{"compound": "nitrogen adatom at the silicon-terminated (112) face of tetragonal WSi2", "method": "rev-vdW-DF2", "remark": "this method missed its lab check", "formation energy (against NH3(g) and H2(g)) [eV]": -0.13}
{"compound": "interstitial O in amorphous In-Ga-O with an In/Ga atomic ratio of 1/5", "system": "at a site where it rests at charge 0 as a peroxide ion, with O bonded to Ga at 1.88 Å, Ga at 1.96 Å, and O bonded to Ga at 1.87 Å, Fermi level at the conduction band minimum, against ½O2", "method": "HSE06 hybrid DFT", "remark": "a learned potential made the glass; not checked against measurements, and a related check on crystals missed; one site in one model", "formation energy (charge 0) [eV]": 1.24, "formation energy (charge -2) [eV]": -1.17}
{"compound": "CHCHC on Ru(0001) with 11.8 preadsorbed O atoms per nm²", "system": "1.02 nm² cell", "method": "optB88-vdW//rev-vdW-DF2", "remark": "the same calculation in rev-vdW-DF2 missed its lab check on clean surfaces; the layer rearranges into a higher form than its reference, and a lower one may exist", "formation energy (against CH4(g) and H2(g)) [eV]": 4.52, "change in adsorption energy from the clean surface (positive if weaker) [eV]": 1.83}
{"compound": "O_i in low-density a-InGaZnO4 (ρ = 4.75 g/cm³)", "system": "at a site where it rests at charge 0 as a peroxide ion, with O bonded to Zn at 1.96 Å, Ga at 2.13 Å, and O bonded to Zn at 2.02 Å, In at 2.16 Å, Fermi level at the conduction band minimum, against ½O2", "method": "DD-PBE0", "remark": "a learned potential made the glass; not checked against measurements, and a related check on crystals missed; a single hole may be bound too weakly; one site in one model", "formation energy (charge -1) [eV]": -0.76}
{"compound": "Mo(CH3NCH2)(N(CH3)2)3 adsorbed on Mo(111)", "method": "r2SCAN+rVV10//rev-vdW-DF2", "remark": "the same calculation in rev-vdW-DF2 missed its lab check; some starts fell apart, so it may be short-lived", "formation energy (against Mo(s), CH4(g), NH3(g) and H2(g)) [eV]": 5.69}
{"compound": "interstitial O in amorphous Ga-Zn-O with an Ga/Zn atomic ratio of 2/1", "system": "at a site where it rests at charge 0 as a peroxide ion, with O bonded to Zn at 1.94 Å, Ga at 2.20 Å, and O bonded to Ga at 1.90 Å, Zn at 2.00 Å, Fermi level at the conduction band minimum, against ½O2", "method": "HSE06 hybrid DFT", "remark": "a learned potential made the glass; not checked against measurements, and a related check on crystals missed; one site in one model", "formation energy (charge 0) [eV]": 1.08, "formation energy (charge -2) [eV]": -1.47}
{"compound": "an interstitial O2 molecule in amorphous Ga-Zn oxide (Ga:Zn = 1:5)", "system": "at a site beside a void where it rests at charge 0 as a triplet O2 molecule, with O bonded to no metal, and O bonded to Zn at 2.46 Å, Fermi level at the conduction band minimum, against O2 gas", "method": "HISS", "remark": "a learned potential made the glass; not checked against measurements, and a related check on crystals missed; without dispersion; one site in one model; includes a lasting rearrangement of the glass", "formation energy (charge -1) [eV]": -0.78, "formation energy (charge -2) [eV]": -1.59}
{"compound": "CH3CH(CH3)NC(CH3)(O)NCH(CH3)CH3 on the (0001) surface of cobalt", "method": "r2SCAN+rVV10//rev-vdW-DF2", "remark": "the same calculation in rev-vdW-DF2 missed its lab check", "formation energy (against CH4(g), NH3(g), H2O(g) and H2(g)) [eV]": 6.62}
{"compound": "oxygen interstitial defect in amorphous In-Ga-Zn oxide of metal composition In:Ga:Zn = 3:1:2", "system": "at a site where it rests at charge 0 as a peroxide ion, with O bonded to In at 2.12 Å, In at 2.20 Å, and O bonded to Zn at 2.03 Å, In at 2.19 Å, In at 2.27 Å, Fermi level at the conduction band minimum, against ½O2", "method": "HSE06 hybrid DFT", "remark": "a learned potential made the glass; not checked against measurements, and a related check on crystals missed; one site in one model", "formation energy (charge 0) [eV]": 1.07, "formation energy (charge -2) [eV]": -0.42}
{"compound": "atomic boron adsorbed on Si-terminated NbSi2(10-12)", "method": "r2SCAN+rVV10//rev-vdW-DF2", "remark": "the same calculation in rev-vdW-DF2 missed its lab check", "formation energy (against BH3(g) and H2(g)) [eV]": -1.17}
{"compound": "CHNCH adsorbed on the Si-terminated (112) surface of tetragonal MoSi2", "method": "RPBE//rev-vdW-DF2", "remark": "the same calculation in rev-vdW-DF2 missed its lab check; the surface itself rearranges", "formation energy (against CH4(g), NH3(g) and H2(g)) [eV]": 4.35}
{"compound": "HCO* on NiSi(010) (Ni/Si termination, cell with b < a < c)", "method": "r2SCAN+rVV10//rev-vdW-DF2", "remark": "the same calculation in rev-vdW-DF2 missed its lab check", "formation energy (against CH4(g), H2O(g) and H2(g)) [eV]": 0.70}
{"compound": "single Cl-for-O substitution in an amorphous oxide with cation composition In:Ga:Zn = 4:1:1", "system": "at an O site originally bonded to Zn at 2.02 Å, In at 2.16 Å, In at 2.16 Å, In at 2.39 Å, Fermi level at the conduction band minimum, against ½Cl2 and ½O2", "method": "DD-PBE0", "remark": "a learned potential made the glass; not checked against measurements; one site in one model", "formation energy (charge +1) [eV]": 1.39, "formation energy (charge -1) [eV]": 2.67}
{"compound": "Rh(CH3CH(CH2)CH3)Cl2 on Al/Rh-terminated RhAl(110)", "method": "r2SCAN+rVV10//rev-vdW-DF2", "remark": "the same calculation in rev-vdW-DF2 missed its lab check", "formation energy (against Rh(s), CH4(g), HCl(g) and H2(g)) [eV]": 0.84}
{"compound": "SiH2F/CoSi(100) with mixed Co/Si termination", "method": "rev-vdW-DF2", "remark": "this method missed its lab check", "formation energy (against HF(g), SiH4(g) and H2(g)) [eV]": -2.42}
{"compound": "SiBr2CH3 on the (110) surface of tungsten", "method": "RPBE//rev-vdW-DF2", "remark": "the same calculation in rev-vdW-DF2 missed its lab check; some starts fell apart, so it may be short-lived", "formation energy (against CH4(g), SiH4(g), HBr(g) and H2(g)) [eV]": -2.26}
{"compound": "nitrogen substituting for oxygen in amorphous indium gallium oxide with In:Ga = 1:1", "system": "at an O site originally bonded to Ga at 2.02 Å, In at 2.09 Å, In at 2.17 Å, In at 2.33 Å, Fermi level at the conduction band minimum, against ½N2 and ½O2", "method": "HISS", "remark": "a learned potential made the glass; not checked against measurements, and a related check on crystals missed; one site in one model", "formation energy (charge +1) [eV]": 6.65, "formation energy (charge -1) [eV]": 2.82}
{"compound": "interstitial H near the interface of amorphous Al2O3 on amorphous InGaZn4O7", "system": "6.9 Å into the amorphous InGaZn4O7 from interface 2, bonded to 1 O at charge +1, bonded to 1 In + 1 Zn at charge -1, Fermi level at the VBM of amorphous InGaZn4O7, against H2 molecules", "method": "HSE06 hybrid DFT", "remark": "one site in one model; includes a wider rearrangement of the stack; not checked against measurements", "formation energy (charge +1) [eV]": -3.12}
{"compound": "CH2C(CH)N adsorbed on Al-terminated θ-CuAl2(001)", "method": "rev-vdW-DF2", "remark": "this method missed its lab check; the surface itself rearranges", "formation energy (against CH4(g), NH3(g) and H2(g)) [eV]": 2.90}
{"compound": "cyclic surface species cyclo[CCCH2CCCHCHCH] on the mixed aluminum/iridium-terminated IrAl(110) face", "method": "r2SCAN+rVV10//rev-vdW-DF2", "remark": "the same calculation in rev-vdW-DF2 missed its lab check", "formation energy (against CH4(g) and H2(g)) [eV]": 10.66}
{"compound": "Ir(CH2CHCCH2)Cp adsorbed on Ir(111)", "method": "rev-vdW-DF2", "remark": "this method missed its lab check", "formation energy (against Ir(s), CH4(g) and H2(g)) [eV]": 7.70}
{"compound": "interstitial O in amorphous Ga-Zn-O with an Ga/Zn atomic ratio of 1/1", "system": "at a site where it rests at charge 0 as a peroxide ion, with O bonded to Ga at 1.88 Å, Zn at 1.99 Å, and O bonded to Zn at 1.98 Å, Zn at 1.98 Å, Fermi level at the conduction band minimum, against ½O2", "method": "HISS", "remark": "a learned potential made the glass; not checked against measurements, and a related check on crystals missed; a single hole may be bound too weakly; one site in one model", "formation energy (charge -1) [eV]": -0.13}
{"compound": "H_i point defect near the interface of a-Al2O3 on a-InGaZnO4", "system": "4.5 Å into the amorphous InGaZnO4 from interface 1, bonded to 1 O at charge +1, bonded to 1 Ga at charge -1, Fermi level at the VBM of amorphous InGaZnO4, against H2 molecules", "method": "HSE06 hybrid DFT", "remark": "one site in one model; not checked against measurements", "formation energy (charge -1) [eV]": 3.18}
{"compound": "Si(CH3)(N(C(CH3)(NCH(CH3)2))(CH(CH3)2)) adsorbed on Cu(111)", "method": "rev-vdW-DF2", "remark": "this method missed its lab check", "formation energy (against CH4(g), SiH4(g), NH3(g) and H2(g)) [eV]": 5.80}